crystal; space group; method; elastic modulus c16 [GPa]
Ag₂CuAlSe₄; I4̄; r²SCAN; -0.6